compound; symmetry; system; method; work function [eV]
Ca2GaSn; Amm2; (010) surface, 4.5 Å thick; DFT (PBE); 2.12
HfSnSe4; -; sheet; DFT (r2SCAN); 6.10
delta′-Ti2N; -; (100) surface, 8.2 Å thick; DFT (PBEsol); 3.31
ScRu; -; (110) film, t ≈ 9 Å, outermost Sc atoms replaced with Al; DFT (PBEsol); 4.67
HfPtSe2Te2; Pm; sheet, 1 layer; optB88-vdW; 4.39
Hf2Si; I4/mcm; (100) surface, 9.7 Å thick; DFT (LDA); 3.31
SnSb2Te4; -; Ga-for-Sn substitution in a sheet, 1 in every 4 substituted; PBE+D3; 4.59
Ga3NSb2; I-4m2; (100) surface, 7.8 Å thick; DFT (r2SCAN); 4.37